Computed values

NaLiSiH6 [F-43m], (110) surface, 10.0 Å film; LDA; CBM depth below vacuum 3.20 eV